DFT results

crystal & system & functional & remark & result \\
\hline
dried non-crystalline SiO₂ featuring exposed, strained Si sites and free OH groups at an areal density of 1.4 nm⁻² & reaction PH2(tBu) → PH2* + tBu* (opening one of the surface's Si-O bonds; PH2(tBu) = (tert-butyl)phosphine), 1.45 nm² cell & optB88-vdW//r2SCAN+rVV10 & r2SCAN+rVV10 missed its lab check on barriers; one patch of a glass that a learned potential made; the slab has a lower form & reaction barrier from the adsorbed state 1.96 eV; ΔE_TS (vs. separated reactants) 0.61 eV \\
amorphous InGaZnO₄ with a low mass density of 5.53 g cm⁻³ & O atom (bonded to 2 In and 1 Zn; 3.05 Å from the defect) at an O vacancy holding two H (charge +2; as one H on metal and a hydroxyl; the missing O was bonded to 3 In and 1 Ga; nearest metals Ga at 1.9 Å, In at 2.3 Å, In at 2.4 Å, In at 2.6 Å and In at 3.5 Å) & r²SCAN & such values missed their lab check; a learned potential made the glass; includes a lasting rearrangement of the glass & C_Q(¹⁷O) 3.79 MHz; quadrupolar asymmetry parameter η_Q 0.38 \\